- o-HfO₂ (Pca2₁, no. 29), O self-interstitial paired with an O self-interstitial (Oᵢ–Oᵢ), charge -1, spin 1/2, about C1 symmetry, nucleus: Hf with 9 O at 2.03 to 2.85 Å, 2.08 Å from the atom with the most spin: DD-PBE0 on HSE06 geometries (remark: this charge is never the stable one; the electron may be partly the host's own; the isotropic part lacks core polarization) ¹⁷⁷Hf Fermi contact hyperfine interaction -24.5 MHz, ¹⁷⁷Hf dipolar HFC A_dip (A∥ = A_iso + 2A_dip) 0.88 MHz
- cubic CdTe (cadmium telluride) (F4̄3m, no. 216), shear plane (001), shear direction [110], remaining stresses zero: DFT-r2SCAN relative volume change at 36.8% shear strain -2.6 %, relative volume change at 38.5% shear strain 1.7 %
- initially adsorbate-free Al(100) slab with F added at an areal density of 9.4 nm⁻², recoil ejection of AlF from the surface, outward-normal kick to AlF (4× Al-F surface bonds, Al at −2.09 Å relative to the highest atom), 1.27 nm² cell area, 0 K, one trajectory, 10.63 eV recoil, fragment comprising the kicked atoms and ligands that remained bound to them, less any that dissociated: r²SCAN molecular dynamics (remark: may be off, as the trajectory didn't conserve energy well) backward pull on the departing fragment at 93.62 fs 0.79 eV/Å, backward pull on the departing fragment at 117.09 fs 1.27 eV/Å, backward pull on the departing fragment at 146.97 fs -0.71 eV/Å, backward pull on the departing fragment at 177.29 fs 0.47 eV/Å, backward pull on the departing fragment at 209.41 fs 3.05 eV/Å, backward pull on the departing fragment at 268.2 fs -2.77 eV/Å
- aqueous Si-N bond-breaking etch reaction between two HF molecules and the Si(NH₂)₂(OH)-N(SiH₃)₂ cluster model of SiN_x, associative mechanism, not the lowest pathway located, 3 additional explicit waters, preformed etchant complex at 1 mol/L: ωB97M-V/C-PCM//B3LYP-D4 (remark: this method missed its lab check; the vibrations don't confirm a saddle; ωB97M-V's Si-N barriers are far below those from measured etch rates) overall free-energy barrier ΔG‡ (25 °C, largest climb from the reactants or any earlier minimum) 83.3 kJ mol⁻¹
- cubic intermetallic PtAl₂ (Fm3̄m, no. 225), O at a vacancy of Pt near Pt on Al's site: DFT-r2SCAN relaxation volume in a 192-site supercell -7.1 Å³, minimum interatomic distance between the defect atom and Al 1.81 Å, QTAIM charge of the O defect atom -1.80 e
- low-density non-crystalline InGaZnO₄ (mass density 5.24 g/cm³), In atom (bonded to 4 O; 3.73 Å from the defect) at an O vacancy with one H 4.2 Å away (charge -1; as H on metal; the missing O was bonded to 2 In and 1 Zn; the metals nearest to the vacant site are In at 1.6 Å, In at 1.8 Å, Zn at 2.2 Å, Zn at 2.6 Å and In at 3.4 Å): DFT-r2SCAN (remark: such values missed their lab check, which had only other elements; a learned potential made the glass; metals trap two of the electrons, and in HSE06 such forms are almost never as stable as charge +1) C_Q(¹¹⁵In) 267 MHz, ηQ 0.70
- Ge, substitutional Ga dopant paired with a substitutional In dopant (GaGe–InGe), net magnetization 1 μB (q = -1), 0 μB (q = -2): HSE06 + one-dimensional multiphonon theory (remark: the pair isn't bound at some charges; from an extrapolated curve; other routes probably dominate; such values missed their lab check badly, and real capture can be far faster) direct multiphonon hole capture cross-section at 300 K, charge state -2 2.8e-15 cm², direct multiphonon hole capture cross-section at 150 K, charge state -2 3.5e-16 cm², direct multiphonon hole capture cross-section at 450 K, charge state -2 8.5e-15 cm², Cp (300 K, direct multiphonon capture, defect charge q = -2 before capture) 5.3e-08 cm³/s, local Arrhenius activation energy of the cross-section for capturing a hole at charge -2, near 300 K 0.08 eV
- alpha-Al₂O₃ (R3̄c, no. 167), Ag in an interstitial position (Agᵢ), net magnetization 0 μB (q = +1), 1 μB (q = 0): DFT-r2SCAN (remark: the same atoms are lower as another defect; one charge is never the lowest (negative U)) configuration-coordinate difference ΔQ between the q = +1 and q = 0 equilibrium geometries 3.96 amu^½ Å, max. atomic displacement, +1/0 0.30 Å
- GaAs (F-43m), Mn on Ga's site at the coherent twin boundary on (111), a rotation twin, charge -1: r²SCAN (VASP) Bader charge on Mn at the site closest to the fault plane 0.9 e, closest manganese–arsenic contact at the position nearest the plane of the fault 2.487 Å, distance of the Mn atom from its nominal position when occupying the site nearest the fault plane 0.01 Å, net atomic charge of Mn from Bader analysis, far from the fault 0.9 e, smallest manganese–arsenic separation well away from the fault 2.483 Å, off-center displacement of Mn far from the fault 0.02 Å
- β-Ga2O3 (C2/m), C on O's site next to C on O's site, charge +1, spin 1/2, on the O site with 3 Ga at a mean 1.91 Å and the O site with 3 Ga at a mean 1.91 Å, about Ci symmetry, nucleus: Ga with 5 O at 1.94 to 2.11 Å and 1 C at 2.13 Å, 2.13 Å from the atom with the most spin, mean of 2 alike: PBEsol on HSE06 geometries nuclear quadrupole coupling constant (NQCC) of gallium-69 -7.44 MHz, spin density integrated over the atom's Voronoi cell 0.069 electrons
- Si–Si bond-breaking reaction between water and Si(OH)₃-Si(SiH₃)₂GeH₃ (a cluster representing SiGe) under aqueous conditions, microsolvated by 3 additional waters, in pure water, associative channel: ωB97M-V/SMD//B3LYP-D4 (remark: this method missed its lab check) complexation free energy at 25 °C (reactant complex minus separated reactants) 6.0 kJ mol⁻¹, Gibbs free energy change at 25 °C from the separated reactants to transition state 1 (Si-O bond-forming step) 53.9 kJ mol⁻¹, free energy of intermediate 1 (adduct) at 25 °C with respect to the separated reactants 49.2 kJ mol⁻¹, ΔG_TS2 (Si-Si breaking, T = 25 °C, relative to the free reactants) 69.8 kJ mol⁻¹, ΔG(separated reactants → Int2) at 25 °C, with the bond cleaved and a new substituent on the central atom 51.2 kJ mol⁻¹, Gibbs free energy of TS3 (H transfer) relative to the separated reactants at 25 °C 70.3 kJ mol⁻¹
- clean Rh(111), band of the antisymmetric C-H stretch of CH2 bonded to C and Zn (mixed with the antisymmetric C-H stretch of CH3 bonded to C; one mode per cell) at the reacting site after the step ZnEt2 → ZnEt* + Et*, slab model with a cell area of 1.0 nm²: DFT-PBEsol (remark: not checked against measurements; the product may have lower forms) integrated IR absorption intensity per cell, polarised along the surface normal 0.0 km/mol
- cubic ordered AlSb₀.₇₅As₀.₂₅ (P4̄3m, no. 215), Ti in an interstitial position (Tiᵢ), atomically ordered alloy, growth limit most favourable to defect formation, titanium chemical potential of -1.17 eV measured from the element: r²SCAN+rVV10 with HSE06 band edges (remark: a lower state may be missing; not checked against measurements) formation energy in the +2 charge state with the Fermi level at the valence band maximum 0.60 eV, formation energy in the +1 charge state with the Fermi level at the valence band maximum 0.97 eV, defect formation energy with EF halfway between the VBM and CBM 1.69 eV
- Si₀.₅Ge₀.₅(100)-(2×1):Cl (one Cl per dimer atom), etch step (*Ge)2GeCl2 → the surface without it + GeCl2(g) (GeCl2 leaving; once the site has reacted with 1 HCl), at the Ge that starts bonded to Cl at 2.17, Cl at 2.18, Ge at 2.45 and Ge at 2.46 Å, whose 2.45 Å bond breaks, whose 2.46 Å bond breaks, 1.22 nm² cell: HSE06-D3(BJ)//r²SCAN+rVV10 (remark: not checked against measurements; includes the strain of a crowded layer; one random arrangement of the alloy) ΔE_rxn to the adsorbed (pre-desorption) products 1.46 eV
- zinc blende ZnO co-doped with 16.7% Na and 16.7% Y on the cation sites, 0 GPa, Zn₃₂Na₈Y₈O₄₈ quasirandom supercell, single configuration: r²SCAN+rVV10 (remark: not checked against measurements) unit-cell dimension a 4.700 Å
- a-In-Zn-O (cation ratio In:Zn = 1:2), O atom (bonded to 3 In and 1 Zn; 3.14 Å from the defect) at interstitial H (charge -1; as H on metal; nearest metals Zn at 1.6 Å, Zn at 1.8 Å, Zn at 2.5 Å, In at 2.9 Å and Zn at 3.3 Å): HSE06 on r²SCAN geometries (remark: such values missed their lab check; a learned potential made the glass; usually not the lowest form at this charge) ¹⁷O QCC (C_Q) -2.00 MHz
- O-vacancy defect near the interface of an amorphous ZrO₂ film on amorphous SiO₂, 0.3 Å into the a-ZrO₂ from interface 1: DFT-HSE06 (remark: one site in one model; a metastable level; a lower structure may be missing; this method missed its lab check) thermodynamic charge-state transition energy (+2/+1) measured from the valence band top of amorphous ZrO₂ 4.13 eV
- amorphous In-Ga-Zn oxide (In:Ga:Zn = 3:2:1), O atom (bonded to 2 In and 2 Ga; 3.88 Å from the defect) at interstitial H (charge +1; as a hydroxyl; nearest metals Ga at 2.4 Å, In at 2.5 Å, In at 2.8 Å, In at 2.9 Å and In at 3.0 Å): LAK on r²SCAN geometries (remark: such values missed their lab check; a learned potential made the glass) ¹⁷O QCC (C_Q) 1.92 MHz
- I-modified (100) Si (2×1 reconstruction, starting termination of one H per dimer atom, 5.1 I-for-H substitutions per nm²), recoil ejection of SiI from the surface, kick along the outward normal to the group SiI as a whole, which has 3 Si-Si bonds to the surface and whose Si lies 2.35 Å below the highest atom, 1.18 nm² cell at 0 K, one trajectory after a recoil of 28.13 eV, the departing fragment being the kicked atoms with any ligands that hung on them, less any that have broken away: r²SCAN molecular dynamics backward pull on the departing fragment at 8.91 fs 3.22 eV/Å, backward pull on the departing fragment at 18.1 fs 4.44 eV/Å, backward pull on the departing fragment at 27.41 fs 3.26 eV/Å, backward pull on the departing fragment at 36.87 fs 2.01 eV/Å, backward pull on the departing fragment at 46.49 fs 1.63 eV/Å, backward pull on the departing fragment at 56.3 fs 1.57 eV/Å
- amorphous In-Ga-Zn oxide (In:Ga:Zn = 2:1:3), O atom (bonded to 1 In and 3 Zn; 3.46 Å from the defect) at an O vacancy holding two H (charge 0; as two H on metals; the missing O was bonded to 1 Ga and 3 Zn; nearest metals Zn at 1.9 Å, Zn at 2.0 Å, Zn at 2.5 Å, Ga at 3.2 Å and Zn at 3.3 Å): HSE06 on r²SCAN geometries (remark: such values missed their lab check; a learned potential made the glass) ¹⁷O QCC (C_Q) 1.34 MHz
- GaN (gallium nitride), As incorporated on the N sublattice paired with Li incorporated on the Ga sublattice (AsN–LiGa), charge -1, spin 1/2, about C3v symmetry, nucleus: N with 3 Ga at 1.89 to 1.90 Å and 1 Li at 1.96 Å, 3.05 Å from the atom with the most spin, mean of 3 alike: PBEsol on HSE06 geometries isotropic part of the nitrogen-14 hyperfine tensor 11.6 MHz, axial part b of the ¹⁴N hyperfine interaction (A∥ = a_iso + 2b) 4.78 MHz, CQ(¹⁴N) -1.70 MHz, spin density integrated over the atom's Voronoi cell 0.099 electrons
- the reaction HfF4* + SiI3* → HfF3* + SiFI3* on Si-terminated HfSi(210) (axes b < c < a): rev-vdW-DF2 (remark: this method missed its lab check; an adsorbate has partly split; close to its periodic image, so may depend on the cell's size; a much lower path may exist; only an estimate, as no saddle converged; further bonds break past the saddle) ΔE‡ from the separately adsorbed reactants 2.45 eV
- Sb₂Te₃, Sb PKA, tetradymite, CN = 6 (Te), 140-atom cell, T = 0 K, r2SCAN+rVV10 cell parameters, knock-on direction ≈3° off [0001̄] and 49° off the line to a bonded neighbour, straight path missing the Sb atom 4.0 Å ahead by 2.3 Å: r²SCAN molecular dynamics (remark: not checked against measurements; an atom ends near the limit at which its site counts as vacant) threshold displacement energy for Frenkel pair formation (not necessarily involving the struck atom) 5.51 eV
- O-vacancy defect near the interface of an amorphous La₂O₃ film on amorphous HfO₂, 1.2 Å into the amorphous La2O3 from interface 1, total charge +1, reaction: H in the O vacancy → the vacancy + H on a nearby anion: DFT-r2SCAN (remark: one path at one site in one model; an end point may not be fully relaxed; may include a change elsewhere in the stack; only H's modes are counted; not checked against measurements) ΔZPE of the forward barrier for H -0.019 eV, ΔZPE of the forward barrier for D -0.013 eV, zero-point correction to the reverse barrier with hydrogen -0.137 eV, ΔZPE of the reverse barrier with deuterium -0.097 eV, change in reaction energy due to zero-point energy, for hydrogen 0.118 eV, zero-point energy contribution to ΔE of reaction, with deuterium 0.083 eV
- fourth intermediate in the aqueous cleavage of the Si-N bond of Si(NH2)2(OH)-N(SiH3)2 (a cluster model of silicon nitride) by H2F3⁻, 3 further explicit waters, etchant at 1 mol/L, associative path; at this point: adduct: B3LYP-D4/C-PCM Si–N_LG distance (LG: leaving group) 2.011 Å
- Ru(cymene)(chd) adsorbed on Ru(10-15) precovered with 11.8 H per nm², 1.69 nm² cell, chd: 1,3-cyclohexadiene, cymene: p-cymene: r²SCAN+rVV10//rev-vdW-DF2 (remark: the same calculation in rev-vdW-DF2 missed its lab check on clean surfaces; an adsorbate's ring lies on the surface, and has nearly left its metal; an adsorbed state may be short-lived; it may split as it lands) E_ads (negative if bound) -4.18 eV, coverage-induced change in adsorption energy from the clean surface (positive if weaker) 2.22 eV
- cubic BN (F4̄3m, no. 216), Cr incorporated on the B sublattice (CrB), charge +1, spin 1, about Td symmetry, nucleus: B with 4 N at 1.54 to 1.57 Å, 2.62 Å from the atom with the most spin, mean of 12 alike: DFT-HSE06 (remark: in a test radical the isotropic part was over 25% off the all-electron value) boron-11 hyperfine tensor eigenvalue closest to zero 5.42 MHz, principal ¹¹B hyperfine coupling constant with the second-largest absolute value 5.58 MHz, largest-magnitude principal value of the ¹¹B hyperfine tensor 10.3 MHz, core-polarization contribution to the ¹¹B isotropic hyperfine coupling constant -0.50 MHz
- loss of neutral C₆H₆ on electron ionization of gas-phase Cr(C₆H₆) to leave Cr⁺ and 2 free electrons: CCSD(T)//ωB97X-D3(BJ) (remark: not checked against measurements) thermochemical threshold Eth(0 K) 7.09 eV
- amorphous In-Ga-Zn oxide (In:Ga:Zn = 2:1:1), In atom (bonded to 5 O; 3.78 Å from the defect) at an O vacancy with one H 3.1 Å away (charge -1; as H on metal; the missing O was bonded to 1 Ga and 2 Zn; the metals nearest to the vacant site are Zn at 1.6 Å, Ga at 1.6 Å, Zn at 2.2 Å, Zn at 2.6 Å and In at 3.3 Å): DFT-r2SCAN (remark: such values missed their lab check, which had only other elements; a learned potential made the glass; the structure isn't a minimum in HSE06; it may ionize in a larger cell; metals trap two of the electrons, and in HSE06 such forms are almost never as stable as charge +1) C_Q(¹¹⁵In) 236 MHz, ηQ 0.67
- InP (indium phosphide), Pt incorporated on the In sublattice (PtIn), net magnetization 3 μB (q = 0), 2 μB (q = -1): DD-r²SCAN (remark: the spin is unsure) (0/−1) acceptor level above the valence band 0.87 eV, (0/−1) acceptor level below the conduction band 0.61 eV
- 4H-SiC (P63mc), C on Si's site next to Ti on Si's site, 4H polytype, charge -1, spin 1/2, on the quasi-cubic site of Si and the quasi-cubic site of Si, about C1 symmetry, nucleus: Si with 4 C at 1.83 to 1.90 Å, 3.03 Å from the atom with the most spin: DFT-HSE06 (remark: the isotropic part lacks core polarization) ²⁹Si isotropic hyperfine coupling constant -41.6 MHz, ²⁹Si anisotropic hyperfine parameter b (with A∥ = a + 2b) -0.92 MHz
- wurtzite ZnO (P63mc), Cu on Zn's site next to Ga on Zn's site, charge +1, spin 1/2, about C1 symmetry, nucleus: O with 1 Cu at 1.91 Å and 3 Zn at 1.98 to 1.99 Å, 1.91 Å from the atom with the most spin: PBEsol on HSE06 geometries ¹⁷O Fermi contact term -33.1 MHz, ¹⁷O anisotropic HFCC A_aniso (A∥ = A_iso + 2A_aniso) -21.8 MHz, ¹⁷O quadrupole coupling constant -2.45 MHz, spin density integrated over the atom's Voronoi cell 0.134 electrons